Computed values

compound, symmetry, system, functional, remark, result
4H-SiC, P63mc, "Al on Si's site next to a vacancy of C, 4H polytype, charge -2, spin 1/2, on the hexagonal site of Si and the quasi-cubic site of C, about Cs symmetry, nucleus: C with 4 Si at 1.85 to 1.90 Å, 1.9 Å from the atom with the most spin, mean of 2 alike", r²SCAN on HSE06 geometries, -, Voronoi spin population of the atom 0.015 electrons
zinc-blende GaP, F-43m, "vacancy of P, charge -2, spin 1/2, about C2 symmetry, nucleus: P with 4 Ga at 2.34 to 2.41 Å, 2.41 Å from the atom with the most spin, mean of 2 alike", PBEsol on HSE06 geometries, this charge is never the stable one, Voronoi spin population of the atom 0.036 electrons
diamond cubic Si, Fd-3m, "Ge on Si's site next to interstitial Fe, charge +1, spin 3/2, about Cs symmetry, nucleus: Si with 3 Si at 2.35 Å and 1 Ge at 2.39 Å, 4.62 Å from the atom with the most spin", HSE06, -, Voronoi spin population of the atom 0.006 electrons; atomic s spin population ρ_s (PAW sphere) 0.001 electrons; net p-electron spin within the atom's projector augmented-wave sphere 0.003 electrons
Ge, -, "single vacancy, at the measured lattice, charge -3, spin 1/2, about C1 symmetry, nucleus: Ge with 4 Ge at 2.45 to 2.48 Å, 7.53 Å from the atom with the most spin", PBEsol on HSE06 geometries, probably depends on the cell's size; sensitive to the k-mesh, Voronoi spin population of the atom 0.026 electrons
rutile SnO2, P42/mnm, "Mg on Sn's site, charge 0, spin 1, about C2v symmetry, nucleus: Sn with 6 O at 2.05 to 2.08 Å, 4.82 Å from the atom with the most spin, mean of 4 alike", HSE06, -, Voronoi spin population of the atom 0.000 electrons
wurtzite GaN, P63mc, "P on N's site next to a vacancy of N, charge 0, spin 1/2, about Cs symmetry, nucleus: P with 4 Ga at 2.21 to 2.26 Å, part of the defect, 3.57 Å from the atom with the most spin", DD-PBE0 on HSE06 geometries, -, Voronoi spin population of the atom -0.004 electrons
zinc-blende GaAs, F-43m, "Cl on As's site, charge +1, spin 1/2, about C3v symmetry, nucleus: Ga with 3 As at 2.45 to 2.46 Å, with the most spin", r²SCAN on HSE06 geometries, this charge is never the stable one, Voronoi spin population of the atom 0.407 electrons
zinc-blende SiGe, F-43m, "interstitial H, an ordered alloy, charge 0, spin 1/2, about C3v symmetry, nucleus: Ge with 4 Si at 2.41 to 2.75 Å, with the most spin", PBEsol on HSE06 geometries, this charge is never the stable one; probably depends on the cell's size; sensitive to the k-mesh, Voronoi spin population of the atom 0.080 electrons
bixbyite In2O3, Ia-3, "F on O's site next to a vacancy of In, charge -1, spin 1/2, on the In site with 6 O at a mean 2.19 Å, about C1 symmetry, nucleus: In with 6 O at 2.11 to 2.27 Å, 2.27 Å from the atom with the most spin", r²SCAN on HSE06 geometries, this charge is never the stable one, Voronoi spin population of the atom -0.006 electrons
monoclinic HfO2, "P21/c, #14", "O interstitial, charge -1, spin 1/2, about C1 symmetry, nucleus: Hf with 8 O at 2.05 to 2.32 Å, 2.18 Å from the atom with the most spin", PBEsol on HSE06 geometries, this charge is never the stable one, Voronoi spin population of the atom -0.009 electrons
beta-Si3N4, "P63/m, #176", "complex formed by Si-site B and N-site C, charge +1, spin 1/2, on the N site with 3 Si at a mean 1.73 Å, about C1 symmetry, nucleus: Si with 4 N at 1.71 to 1.91 Å, 2.81 Å from the atom with the most spin", HSE06, -, Voronoi spin population of the atom 0.021 electrons; atomic s spin population ρ_s (PAW sphere) 0.006 electrons; net p-electron spin within the atom's projector augmented-wave sphere 0.010 electrons; d-projected spin magnetization within the atom's PAW sphere 0.001 electrons
hafnon (HfSiO4), -, "complex formed by O-site N and a H interstitial, charge +1, spin 1/2, about C1 symmetry, nucleus: Hf with 7 O at 2.04 to 2.30 Å, 1 N at 2.23 Å and 1 H at 2.55 Å, 2.23 Å from the atom with the most spin", r²SCAN on HSE06 geometries, this charge is never the stable one, Voronoi spin population of the atom -0.010 electrons
ordered Hf0.5Zr0.5O2, "Pc, #7", "complex formed by a H interstitial and a H interstitial, polar orthorhombic phase, Hf and Zr in alternate (001) planes, charge -1, spin 1/2, about C1 symmetry, nucleus: Zr with 7 O at 2.06 to 2.33 Å and 1 H at 2.22 Å, 3.71 Å from the atom with the most spin", PBEsol on HSE06 geometries, this charge is never the stable one, Voronoi spin population of the atom 0.144 electrons
α-quartz SiO2, P3221, "C on Si's site next to Ge on Si's site, charge -1, spin 1/2, about C1 symmetry, nucleus: Si with 4 O at 1.58 to 1.63 Å, 3.25 Å from the atom with the most spin", HSE06, this charge is never the stable one, Voronoi spin population of the atom 0.006 electrons; atomic s spin population ρ_s (PAW sphere) 0.003 electrons; net p-electron spin within the atom's projector augmented-wave sphere 0.003 electrons
monoclinic ZrO2, -, "complex formed by a H interstitial and a H interstitial, charge -1, spin 1/2, about C1 symmetry, nucleus: Zr with 7 O at 2.05 to 2.28 Å, 5.72 Å from the atom with the most spin", PBEsol on HSE06 geometries, this charge is never the stable one, Voronoi spin population of the atom 0.008 electrons
Si2N2O, "Cmc21, #36", "oxygen–silicon divacancy, charge -1, spin 1/2, about C1 symmetry, nucleus: Si with 3 N at 1.63 to 1.78 Å and 1 O at 1.67 Å, 4.45 Å from the atom with the most spin", DD-PBE0 on HSE06 geometries, -, Voronoi spin population of the atom 0.004 electrons
C, "Fd-3m, #227", "N interstitial, charge 0, spin 1/2, about C2v symmetry, nucleus: C with 4 C at 1.52 to 1.55 Å, 2.47 Å from the atom with the most spin, mean of 2 alike", r²SCAN on HSE06 geometries, -, Voronoi spin population of the atom 0.002 electrons